Calculated properties

Si(111), with one H on each top Si atom, then modified (added HCl: 2.6 per nm²), recoil ejection of Si from the surface, kick along the outward normal to the Si atom and not to its ligands, which has 1 Si-Si and 3 Si-Cl bonds to the surface or its ligands and lies 0.82 Å below the highest atom, 1.15 nm² cell at 0 K by PBEsol on r2SCAN geometries (remark: the same calculation in r2SCAN missed its lab check on differences between elements' cohesive energies) => unrelaxed binding energy of Si (cost of removal as a neutral atom, all atoms fixed) 12.32 eV
hydroxylated monoclinic HfO2(-111) surface (terminal OH 2.3 nm⁻², bridging OH 2.3 nm⁻²) after OH-to-Br substitution of 3.1 nm⁻², recoil ejection of Br from the surface, outward normal impulse on the bromine atom, bound to the surface via 2 hafnium neighbors and recessed 0.29 Å from the highest atom, 1.31 nm² simulation cell at 0 K by HSE06 on r2SCAN geometries (remark: not checked against measurements) => unrelaxed binding energy of Br (cost of removal as a neutral atom, all atoms fixed) 4.96 eV
initially clean Mo(100) surface with Cl at a coverage of 5.1 × 10¹⁴ cm⁻², recoil ejection of MoCl from the surface, kick along the outward normal to the group MoCl as a whole with ligands that it shared with its neighbours, which has 9 Mo-Mo and 1 Cl-Mo bonds to the surface and whose Mo lies 2.12 Å below the highest atom, 0.79 nm² cell at 0 K by PBEsol on r2SCAN geometries (remark: the same calculation in r2SCAN missed its lab check on differences between elements' cohesive energies) => energy to remove a neutral MoCl fragment to infinity without any relaxation 8.89 eV
initially clean Ru(0001) surface with Cl at a coverage of 4.0 × 10¹⁴ cm⁻², recoil ejection of RuCl from the surface, kick along the outward normal to the group fragment of 1 Ru and 1 Cl as a whole with ligands that it shared with its neighbours, which has 9 Ru-Ru and 2 Cl-Ru bonds to the surface and whose Ru lies 1.95 Å below the highest atom, 0.76 nm² cell at 0 K by DFT (r2SCAN) (remark: this method missed its lab check on differences between elements' cohesive energies) => frozen-atom removal energy (to take neutral fragment of 1 Ru and 1 Cl far away with every atom frozen) 8.73 eV
p(2×2)-reconstructed Ge(100) slab (initially adsorbate-free, tilted dimers) with Cl added at a surface density of 6.3 nm⁻², recoil ejection of Cl from the surface, topmost Cl, bonded to 1 surface Ge atom, initial velocity along the outward normal, 1.28 nm² supercell, T = 0 K by DFT (r2SCAN) (remark: this method missed its lab check on differences between elements' cohesive energies) => unrelaxed binding energy of Cl (cost of removal as a neutral atom, all atoms fixed) 3.52 eV
structurally rearranged model of a-Si3N4 with F and NH species, recoil ejection of Si from the surface, outward normal impulse on the silicon atom, bound to the surface via 4 nitrogen neighbors and recessed 1.73 Å from the highest atom, 1.16 nm² simulation cell at 0 K by HSE06 on r2SCAN geometries (remark: not checked against measurements; a learned potential made the glass) => unrelaxed binding energy of Si (cost of removal as a neutral atom, all atoms fixed) 15.31 eV
reconstructed amorphous Al2O3 with F, recoil ejection of F from the surface, outward normal impulse on the fluorine atom, bound to the surface via 2 aluminum neighbors and recessed 1.58 Å from the highest atom, 1.11 nm² simulation cell at 0 K by DFT (r2SCAN) (remark: not checked against measurements; a learned potential made the glass) => unrelaxed binding energy of F (cost of removal as a neutral atom, all atoms fixed) 7.66 eV
α-cristobalite SiO2(101) with 4.9 Cl per nm², recoil ejection of SiCl from the surface, kick along the outward normal to the group SiCl as a whole, which has 3 Si-O bonds to the surface and whose Si lies 1.88 Å below the highest atom, 1.63 nm² cell at 0 K by HSE06 on r2SCAN geometries (remark: not checked against measurements) => energy to remove a neutral SiCl fragment to infinity without any relaxation 15.65 eV
initially clean Al(111) surface with F at a coverage of 21.8 × 10¹⁴ cm⁻², recoil ejection of AlF from the surface, outward-normal kick to the whole AlF group incl. shared ligands, 3 Al-Al, 5 Al-F and 1 F-Al bonds to the surface, Al 1.01 Å below the highest atom, 0.83 nm² cell, 0 K by r2SCAN+rVV10 on r2SCAN geometries (remark: the same calculation in r2SCAN missed its lab check on differences between elements' cohesive energies) => energy to remove a neutral AlF fragment to infinity without any relaxation 11.20 eV